Y3RhZn2 in P4/mmm, neutral Y vacancy (8-fold site), 24-atom cell, from the pure elements; MACE-MPA-0 (machine-learned potential); energy of formation: 2.1 eV
NiZnAs in F-43m, neutral As vacancy, 24-atom cell, from the pure elements; PBEsol; energy of formation: 2.6 eV
monoclinic ZnN$_{2}$H$_{4}$Te in P2$_{1}$, No. 4, neutral hydrogen vacancy (VH) (site 4 of 4), 32-atom cell, chemical potentials of the pure elements; LDA (remark: doubtful: it includes the strain energy of another functional's geometry); energy of formation: 2.3 eV
tetragonal Sn$_{4}$AlAg$_{3}$Sr$_{2}$ in P$\bar{4}$m2, No. 115, neutral silver vacancy (VAg) (5-fold site), 30-atom cell, chemical potentials of the pure elements; r2SCAN; energy of formation: 0.5 eV
Fr2PdBr6 in Fm-3m, neutral Fr vacancy, 36-atom cell, from the pure elements; LDA (remark: doubtful: it includes the strain energy of another functional's geometry); energy of formation: 5.2 eV
triclinic Sc$_{5}$GeSe$_{5}$ in P$\bar{1}$, No. 2, neutral antisite germanium on the scandium sublattice (GeSc) (site 3 of 3), 33-atom cell, chemical potentials of the pure elements; HSE06 (remark: doubtful: it includes the strain energy of another functional's geometry); energy of formation: 3.9 eV
tetragonal Pd$_{4}$La$_{2}$Sb$_{3}$As in P$\bar{4}$m2, No. 115, neutral lanthanum vacancy (VLa), 30-atom cell, chemical potentials of the pure elements; r2SCAN+SOC (remark: doubtful: it includes the strain energy of another functional's geometry); energy of formation: 4.5 eV
trigonal Mg$_{3}$Ca$_{4}$H$_{14}$ in P31m, No. 157, neutral antisite magnesium on the calcium sublattice (MgCa) (site 2 of 2), 63-atom cell, chemical potentials of the pure elements; r2SCAN; energy of formation: 1.8 eV
monoclinic Ga$_{3}$In$_{5}$Te$_{4}$Se$_{4}$ in Cm, No. 8, neutral selenium vacancy (VSe) (site 1 of 4), 48-atom cell, chemical potentials of the pure elements; r2SCAN+D3(BJ); energy of formation: 2.5 eV
cubic Mn$_{4}$MoTi in F$\bar{4}$3m, No. 216, neutral titanium vacancy (VTi), 24-atom cell, chemical potentials of the pure elements; r2SCAN; energy of formation: 3.7 eV
rhombohedral NiPd$_{3}$Sb$_{8}$ in R$\bar{3}$, No. 148, neutral antimony self-interstitial (Sb$_\text{i}$), 24-atom cell, chemical potentials of the pure elements; PBEsol (remark: doubtful: the cell, or its vacuum, may be too small for this result); energy of formation: 2.7 eV
AuZn in P213, neutral H interstitial, 32-atom cell, Zn-rich; PBEsol; energy of formation: 0.7 eV
monoclinic Zn$_{2}$Cd$_{2}$MgO$_{5}$ in Cm, No. 8, neutral antisite cadmium on the zinc sublattice (CdZn), 30-atom cell, chemical potentials of the pure elements; r2SCAN; energy of formation: 1.1 eV
Ba3Ru2NiO9 in P-3m1, neutral Ba vacancy (site 2 of 2), 30-atom cell, from the pure elements; TPSS (remark: not the ground state; doubtful: it includes the strain energy of another functional's geometry); energy of formation: 7.6 eV
monoclinic Al$_{2}$Ga$_{3}$N$_{4}$P in Cm, No. 8, neutral gallium vacancy (VGa) (site 3 of 3), 30-atom cell, chemical potentials of the pure elements; HSE06; energy of formation: 2.8 eV
orthorhombic InCa$_{5}$Si$_{2}$ in Fmmm, No. 69, neutral silicon vacancy (VSi), 32-atom cell, chemical potentials of the pure elements; HSE06 (remark: doubtful: it includes the strain energy of another functional's geometry); energy of formation: 1.3 eV
tetragonal Ga$_{2}$NiPtSr in P4/nmm, No. 129, neutral nickel vacancy (VNi), 30-atom cell, chemical potentials of the pure elements; r2SCAN; energy of formation: 0.5 eV
monoclinic Al$_{3}$Ga$_{4}$N$_{7}$ in Cm, No. 8, neutral antisite aluminum on the gallium sublattice (AlGa) (site 4 of 4), 28-atom cell, chemical potentials of the pure elements; r2SCAN+D3(BJ); energy of formation: -1.9 eV
monoclinic In$_{3}$Zn$_{8}$Ca$_{3}$ in C2/m, No. 12, neutral indium vacancy (VIn) (8-fold site), 28-atom cell, chemical potentials of the pure elements; HSE06 (remark: doubtful: it includes the strain energy of another functional's geometry); energy of formation: 1.3 eV
Y5Sc3As8 in R-3m, neutral Y vacancy (site 2 of 3), 32-atom cell, from the pure elements; r2SCAN+rVV10 (remark: doubtful: it includes the strain energy of another functional's geometry); energy of formation: 7.0 eV
triclinic Sn$_{3}$Ge$_{3}$STe$_{5}$ in P1, No. 1, neutral antisite sulfur on the tin sublattice (SSn) (next to 2 S and 4 Te), 24-atom cell, chemical potentials of the pure elements; vdW-DF3-opt2; energy of formation: 1.3 eV
tetragonal Ir$_{2}$SrSi$_{2}$ in I4/mmm, No. 139, neutral silicon vacancy (VSi), 45-atom cell, chemical potentials of the pure elements; PET-OMat-S (machine-learned potential); energy of formation: 2.9 eV
Co4PtAl5 in P4/mmm, neutral Co-on-Al antisite (site 3 of 3), 40-atom cell, from the pure elements; r2SCAN; energy of formation: 1.3 eV
Rb2Ag2ZrSe2Te2 in C2, neutral Rb vacancy, 36-atom cell, from the pure elements; PBEsol; energy of formation: 2.8 eV